Computed values

With rev-vdW-DF2, we obtain for monolayer HfSe2 on monolayer ZrSe2 (parallel, AbC BcA stacking) (sites lettered from the bottom, anions in capitals, strained to a common lattice) (remark: not checked against measurements) a valence band maximum relative to the vacuum above of -5.654 eV and a conduction band minimum relative to the vacuum above of -5.373 eV.

With harmonic transition-state theory on optB88-vdW//rev-vdW-DF2, we obtain for the reaction NHN* → N2* + H* on N/Ti-terminated TiN(100) (remark: the same calculation in rev-vdW-DF2 missed its lab check on barriers; the saddle is mainly another motion than the bond's breaking) a log10 of the forward rate constant in s⁻¹ (200 °C) of 7.8, a log10 of the forward rate constant in s⁻¹ (300 °C) of 8.8, a log10 of the forward rate constant in s⁻¹ (400 °C) of 9.5 and a log10 of the backward rate constant in s⁻¹ (300 °C, per site at unit coverages) of 1.7.

With PW6B95-D3(BJ)//ωB97X-D3(BJ), we obtain for the reactant complex of the gas-phase oxidative addition RhCp(CO) + CH3OH → RhH(CH3O)Cp(CO) (singlet) (remark: not checked against measurements) an enthalpy at 298 K relative to the separated reactants of -77.7 kJ/mol.

Calculations on N_O-V_O in alpha-Al2O3 (space group R-3c) (charge +1, atom: Al with 4 O at 1.78 to 2.00 Å and 1 N at 1.87 Å, 1.9 Å from the defect) with HSE06 ΔSCF on r²SCAN geometries (remark: such values missed their lab check, which had only other elements) yield a core-level Al 2p binding-energy shift (relative to the perfect crystal) of -0.14 eV.

With transition-state theory on r²SCAN+rVV10, we obtain for the reaction [C5H5N]H* + Ru(EtCp)2 → [C5H5N]Ru(EtCp)* + EtCpH (Ru(EtCp)2 = bis(ethylcyclopentadienyl)ruthenium) at a full inhibitor layer of pyridine (bound by pyridine + H* → C5H6N*; 1.4 per nm²) on amorphous TiO2 with 4.1 OH per 100 Å² of surface (1.46 nm² cell, gas at 10 Pa) (remark: not checked against measurements; one patch of a glass that a learned potential made; the reference layer relaxed to a lower form; with estimated vibrations) a log10 of the net rate per site in s⁻¹, ignoring competing reactions (150 °C) of -21.4, a log10 of the net rate per site in s⁻¹, ignoring competing reactions (250 °C) of -17.7 and a log10 of the net rate per site in s⁻¹, ignoring competing reactions (350 °C) of -15.1.

With rev-vdW-DF2, we obtain for an ordered monolayer of the sulfonic acid C18H38O3S (R-SO3H → RSO3* + H*, R = octadecyl, H* on a surface anion) on bare monoclinic ZrO2(-111) (remark: this kind of calculation missed its lab check) a packing density with the lowest energy per molecule (out of 2.25 and 4.51) of 2.25 molecules/nm².

With HSE06 on r²SCAN geometries, we obtain for an O atom (neighbours Ga at 1.85 Å (which has 3 O), Ga at 1.92 Å (4 O), Ga at 1.94 Å (4 O); 2.56 Å from the defect) at an O vacancy (charge +1; the missing O was bonded to 1 Ga and 2 Zn; nearest metals Zn at 1.6 Å, Ga at 1.8 Å, Zn at 2.4 Å, Ga at 3.2 Å and Zn at 3.4 Å) in gallium zinc oxide (amorphous, 1 Ga per 2 Zn) (remark: not checked against measurements; a learned potential made the glass; this form is never the stable one in HSE06) an isotropic ¹⁷O hyperfine coupling of -49.1 MHz, a principal ¹⁷O hyperfine value (smallest in size) of -38.2 MHz, a principal ¹⁷O hyperfine value (middle in size) of -38.6 MHz and a principal ¹⁷O hyperfine value (largest in size) of -70.4 MHz.

Calculations on a free pair of neutral strontium and tin atoms (lowest electronic state found, relative to the separate atoms) with scalar-relativistic CCSD(T) (remark: not checked against measurements) yield an interaction energy (1.5 Å apart) of 35.95 eV, an interaction energy (1.6 Å apart) of 25.23 eV, an interaction energy (1.8 Å apart) of 12.60 eV, an interaction energy (2 Å apart) of 6.420 eV, an interaction energy (2.2 Å apart) of 3.333 eV and an interaction energy (2.4 Å apart) of 1.307 eV.

Calculations on tetrakis(dimethylamido)hafnium adsorbed on a full inhibitor layer of 1,2-ethanedithiol (bound by ethanedithiol → C2H4* + 2 S* + H2; 2.0 per nm²), less one molecule per cell, on bare (110) face of tungsten (1.48 nm² cell) with rev-vdW-DF2//r²SCAN+rVV10 (remark: not checked against measurements) yield a molecular adsorption energy (negative if bound) of -1.22 eV.

With CCSD(T)//ωB97X-D3(BJ), we obtain for gaseous Si(CF3)Cl (name: chloro(trifluoromethyl)silicon) an adiabatic electron affinity of 1.76 eV.

Calculations on the gas-phase reaction BH2Br → BH2 + Br with a collision-limit estimate on ωB97M(2)//PBE0-D3(BJ) with Lindemann falloff (remark: not checked against measurements) yield a log10 of an upper bound on the rate constant in s⁻¹ (300 °C, in 100 Pa of N2) of -28.6.

Calculations on the gas-phase dissociative ionization e⁻ + AsH2Me → AsHMe⁺ + H + 2 e⁻ with r²SCAN-D4//ωB97X-D3(BJ) (remark: not checked against measurements) yield a thermochemical threshold energy at 0 K of 11.68 eV.

With r²SCAN-D4//ωB97X-D3(BJ), we obtain for the gas-phase dissociative ionization e⁻ + PdCl2(PMe3) → PdCl(PMe3)⁺ + Cl + 2 e⁻ (remark: not checked against measurements) a thermochemical threshold energy at 0 K of 10.59 eV.

With r²SCAN, we obtain for cubic Ru (space group Fm-3m) (in tension along [111], other stresses relaxed) (remark: past the first instability in r2SCAN) a strain energy (at 5% tensile strain) of 57.3 meV/atom, a strain energy (at 7.5% tensile strain) of 121.5 meV/atom, a strain energy (at 10% tensile strain) of 202.6 meV/atom, a strain energy (at 12.5% tensile strain) of 295.5 meV/atom, a strain energy (at 15% tensile strain) of 395.9 meV/atom and a strain energy (at 17.5% tensile strain) of 499.8 meV/atom.

With PBEsol (partly with r²SCAN force constants) + T-matrix and Boltzmann transport, we obtain for the point defect Ga_Zn in ZnO (charge +1, no free-carrier scattering, averaged over directions) (remark: the same calculation in r2SCAN missed its lab check on dopants that give free carriers; the defect's scattering is probably a little low) a lattice thermal conductivity at 300 K (1e17 defects/cm³) of 46.4 W/(m K), a lattice thermal conductivity at 300 K (1e18 defects/cm³) of 46.3 W/(m K), a lattice thermal conductivity at 300 K (1e19 defects/cm³) of 46.0 W/(m K), a lattice thermal conductivity at 300 K (1e20 defects/cm³) of 42.7 W/(m K) and a lattice thermal conductivity at 300 K (1e21 defects/cm³) of 28.2 W/(m K).

Calculations on interstitial H near the interface of pseudomorphic Si on Si0.75Ge0.25(001) (8.2 Å into the Si0.75Ge0.25 from interface 1, bonded to 2 Si at charge +1, bonded to 1 Si at charge -1) with HSE (remark: one site in one model) yield a net spin moment (charge state 0) of 1 μB, a length of the H atom's shortest bond, to Si (charge state 0) of 1.634 Å, an intrinsic atomic orbital (IAO) charge of the H atom (charge state 0) of -0.11 e and a largest Hirshfeld spin of one atom, on Si (charge state 0) of 0.19 μB.

With r²SCAN, we obtain for Al substituting for Ir at the asymmetric 52.2° grain boundary (3 -4 0)/(2 -11 10) (Σ75) in CsCl-type IrAl (lowest arrangement found, 2.98 antisite atoms per nm²) (remark: not checked against measurements; a lower structure may exist) a segregation energy from a substitutional site in bulk IrAl (negative if bound) (mean per antisite atom) of -2.43 eV.

With HISS, we obtain for the point defect V_N in sinoite (Si2N2O) (net spin 0 μB at charge -1 and 1 μB at charge -2) (remark: this method missed its lab check) a transition level above valence band (-1/-2) of 6.80 eV and a transition level below conduction band (-1/-2) of 0.63 eV.

Calculations on the band of the Si-H stretch of SiH bonded to three Si (one mode per cell) at the reacting site after the step Si2H6(g) → Si2H5* + H* (at the two atoms of one dimer (bare Si and bare Si)) on Si (001) (2×1 phase, H-capped elsewhere) (2.4 nm² cell) with rev-vdW-DF2 (remark: the product may have lower forms) yield a mean length of the stretching bonds of 1.506 Å.

Calculations on the reaction HCHO* → CH2* + O* on Si-terminated NiSi2(111) with optB88-vdW//rev-vdW-DF2 (remark: not checked against measurements) yield a reaction energy (each species adsorbed separately) of 0.09 eV.

With optB88-vdW//rev-vdW-DF2, we obtain for the CH3N(CH3)CH2CHN(CH3)CH3 adsorbate on Co(0001) (remark: the same calculation in rev-vdW-DF2 missed its lab check) a formation energy (against CH4(g), NH3(g) and H2(g)) of 4.52 eV.

With LC-ωPBE-D3(BJ)/SMD//B3LYP-D4, we obtain for F⁻-induced Si–N bond scission in Si(OH)3-NH2 (a cluster representing silicon nitride) in water (4 further explicit waters, etchant at 1 mol/L, associative path) (remark: this method missed its lab check) a Gibbs energy of the reactant complex relative to the separated reactants (25 °C) of 13.1 kJ/mol, a Gibbs energy of the first transition state relative to the separated reactants (Si-F forms, 25 °C) of 47.4 kJ/mol, a Gibbs energy of the first intermediate relative to the separated reactants (adduct, 25 °C) of 31.9 kJ/mol, a Gibbs energy of the second transition state relative to the separated reactants (H transfer, 25 °C) of 43.9 kJ/mol, a Gibbs energy of the second intermediate relative to the separated reactants (adduct, 25 °C) of 20.3 kJ/mol and a Gibbs energy of the third transition state relative to the separated reactants (H transfer, 25 °C) of 21.4 kJ/mol.

Calculations on the gas-phase reaction GaMe2Br → GaMe2 + Br with ωB97M-V//PBE0-D3(BJ) (remark: not checked against measurements) yield a bond dissociation enthalpy at 298 K of 390.9 kJ/mol, a Gibbs energy of reaction at 298 K and 1 bar of 352 kJ/mol, a Gibbs energy of reaction at 500 K and 1 bar of 325 kJ/mol and a Gibbs energy of reaction at 700 K and 1 bar of 298 kJ/mol.

With ωB97M-V on a saddle from the learned potential OrbMol-v2, we obtain for the gas-phase oxidative addition IrCp(CO) + CH4 → IrH(CH3)Cp(CO) (remark: not checked against measurements; DFT didn't confirm this saddle; strong spin-orbit coupling is left out) a transition-state electronic energy relative to the separated reactants (singlet path, step 2 of 2) of -64.6 kJ/mol.

Calculations on an O atom (bonded to 1 In and 3 Ga; to 1 In and 2 Ga without the defect; 2.07 Å from the defect) at an O vacancy holding one H (charge -1; as H on metal; the missing O was bonded to 3 Ga; nearest metals Ga at 2.1 Å, Ga at 2.2 Å, Ga at 2.3 Å, Ga at 3.1 Å and Ga at 3.7 Å) in amorphous In-Ga oxide (In:Ga = 1:5) with LAK on r²SCAN geometries (remark: such values missed their lab check; a learned potential made the glass; metals trap two of the electrons, and in HSE06 such forms are almost never as stable as charge +1; includes a lasting rearrangement of the glass; the sign means little, as η is near 1) yield a quadrupole coupling C_Q of ¹⁷O of -1.73 MHz.

Calculations on the gas-phase ion-pair formation e⁻ + SnCl(OEt) → SnCl⁻ + OEt⁺ (rearranged) + e⁻ with r²SCAN-D4//ωB97X-D3(BJ) (remark: not checked against measurements) yield a thermochemical threshold energy at 0 K of 8.28 eV.

Calculations on the gas-phase dissociative electron attachment e⁻ + YHEt2 → YEt2 + H⁻ with B2GP-PLYP-D3(BJ)//ωB97X-D3(BJ) (remark: not checked against measurements) yield a thermochemical threshold energy at 0 K of 2.55 eV.

Calculations on the gas-phase bond fission of PO2Br yielding PO2 + Br with PBE0-D3(BJ)//ωB97X-D3(BJ) (remark: not checked against measurements) yield a bond dissociation energy at 0 K of 2.86 eV.

With r²SCAN ΔSCF, we obtain for an O atom (neighbours In at 2.09 Å (which has 5 O), In at 2.11 Å (6 O), In at 2.20 Å (6 O); 2.98 Å from the defect) at an O vacancy holding one H (charge -1; as H on metal; the missing O was bonded to 3 In and 1 Ga; nearest metals In at 2.1 Å, Ga at 2.2 Å, In at 2.5 Å, In at 2.7 Å and In at 3.7 Å) in indium gallium oxide (amorphous, 3 In per 1 Ga) (remark: not checked against measurements; a learned potential made the glass; it may ionize in a larger cell; metals trap two of the electrons, and in HSE06 such forms are almost never as stable as charge +1; without the cell's charged background, about 0.2 eV higher per unit of positive charge) a core-level O 1s binding-energy shift (relative to its element's mean in the defect-free film) of -0.87 eV.

With rev-vdW-DF2//r²SCAN+rVV10, we obtain for pyridine adsorbed on Ge(100)-(2×1), with one H on each dimer atom (coverage 0.78 per nm², intact) (remark: not checked against measurements) an adsorption energy (negative if bound) of -0.26 eV.

With detailed balance with unit sticking on r²SCAN+rVV10//rev-vdW-DF2, we obtain for Al(C2H5)2Cl adsorbed on Al-terminated Al3Ta(110) (remark: the same calculation in rev-vdW-DF2 missed its lab check on binding energies; some starts fell apart, so it may be short-lived) a log10 of the desorption rate constant in s⁻¹ (200 °C) of -0.8, a log10 of the desorption rate constant in s⁻¹ (300 °C) of 2.5 and a log10 of the desorption rate constant in s⁻¹ (400 °C) of 4.8.

With ωB97M-V//ωB97X-D3(BJ), we obtain for the MnBr + Br⁺ + 2e⁻ channel in the electron ionization of gas-phase MnBr2 (remark: not checked against measurements) a thermochemical threshold energy at 0 K of 15.65 eV.